Calculated properties

Formula  Symmetry  Case  Theory  Remark  Result
CoSi<sub>2</sub> (cobalt disilicide)  Fm-3m  fluorite phase, relaxed tensile test along [100], constant confining pressure of 4 GPa, σ and ε referenced to the hydrostatically compressed crystal  DFT-r2SCAN  run without spin, though a magnetic state lies lower at the highest stress; past the first instability in r2SCAN  frequency of the softest non-translational phonon mode in a small supercell under 15% tensile strain (negative values denote imaginary modes) -1.56 THz; frequency of the softest non-translational phonon mode in a small supercell under 17.5% tensile strain (negative values denote imaginary modes) -2.03 THz; frequency of the softest non-translational phonon mode in a small supercell under 20% tensile strain (negative values denote imaginary modes) -2.27 THz; frequency of the softest non-translational phonon mode in a small supercell under 32.5% tensile strain (negative values denote imaginary modes) -2.32 THz; frequency of the softest non-translational phonon mode in a small supercell under 50% tensile strain (negative values denote imaginary modes) -5.59 THz
MoS<sub>2</sub> (molybdenum disulphide)  P6<sub>3</sub>/mmc  2H, uniaxial tensile stress along [2-1-10]  r²SCAN+rVV10  the structure may change to another form before the highest stress  frequency of the softest non-translational phonon mode in a small supercell under 16.2% tensile strain (negative values denote imaginary modes) 0.62 THz
AlN (aluminum nitride)  P6<sub>3</sub>mc  wurtzite, (0001)[1-100] shear under constant 2 GPa hydrostatic tension, other stress components relaxed, stress and strain relative to the hydrostatic state  DFT-r2SCAN  -  lowest phonon frequency at 28% shear strain (small-supercell wavevectors, translational modes excluded, negative if imaginary) 2.56 THz
WSi<sub>2</sub> (tungsten disilicide)  I4/mmm  C11b, uniaxial tension along [001] superimposed on a constant 4 GPa hydrostatic pressure, remaining stresses relaxed, stress and strain zeroed at the hydrostatic state  DFT-r2SCAN  -  frequency of the softest non-translational phonon mode in a small supercell under 5% tensile strain (negative values denote imaginary modes) 3.56 THz; frequency of the softest non-translational phonon mode in a small supercell under 7.5% tensile strain (negative values denote imaginary modes) 2.36 THz
Co (cobalt)  P6<sub>3</sub>/mmc  pulled along [2-1-10] under a steady isostatic pressure of 8 GPa, otherwise free to deform, stress and strain zeroed after pressurization  DFT-PBEsol  -  frequency of the softest non-translational phonon mode in a small supercell under 7.5% tensile strain (negative values denote imaginary modes) 3.48 THz
LiNbO<sub>3</sub> (lithium niobate)  R3c  LiNbO<sub>3</sub> structure, under uniaxial tensile stress along [10-1-1]  DFT-r2SCAN  -  frequency of the softest non-translational phonon mode in a small supercell under 8.8% tensile strain (negative values denote imaginary modes) 2.91 THz
SiC (silicon carbide)  P6<sub>3</sub>mc  polytype 4H, laterally constrained uniaxial deformation normal to (11-20)  DFT-r2SCAN  -  frequency of the softest non-translational phonon mode in a small supercell under 21% tensile strain (negative values denote imaginary modes) 5.38 THz
Al (aluminum)  Fm-3m  pure shear stress on the (111) plane in the [-1-12] direction  DFT-r2SCAN  -  lowest phonon frequency at 14% shear strain (small-supercell wavevectors, translational modes excluded, negative if imaginary) 1.91 THz
LiTaO<sub>3</sub> (lithium tantalate)  R3c  LiNbO<sub>3</sub> prototype, [0001] compression, all other stresses zero  DFT-r2SCAN  past the first instability in r2SCAN  lowest phonon frequency at 14% compressive strain (small-supercell wavevectors, translational modes excluded, negative if imaginary) 1.76 THz; lowest phonon frequency at 16% compressive strain (small-supercell wavevectors, translational modes excluded, negative if imaginary) -0.88 THz; lowest phonon frequency at 18% compressive strain (small-supercell wavevectors, translational modes excluded, negative if imaginary) -2.18 THz; lowest phonon frequency at 20% compressive strain (small-supercell wavevectors, translational modes excluded, negative if imaginary) -2.22 THz; lowest phonon frequency at 29% compressive strain (small-supercell wavevectors, translational modes excluded, negative if imaginary) -3.56 THz
Cu (copper)  Fm-3m  [11-2] shear on (111) at fixed hydrostatic p = 4 GPa, other σ<sub>ij</sub> relaxed, σ and ε taken with respect to the unsheared state at p  DFT-r2SCAN  -  lowest phonon frequency at 10.5% shear strain (small-supercell wavevectors, translational modes excluded, negative if imaginary) 2.37 THz
Au (gold)  Fm-3m  pure shear stress on the (111) plane in the [11-2] direction  DFT-r2SCAN  -  lowest phonon frequency at 7% shear strain (small-supercell wavevectors, translational modes excluded, negative if imaginary) 1.08 THz
InSb (indium antimonide)  F-43m  tensile axis ∥ [100], all other σ<sub>ij</sub> = 0  DFT-r2SCAN  -  frequency of the softest non-translational phonon mode in a small supercell under 27.5% tensile strain (negative values denote imaginary modes) 0.72 THz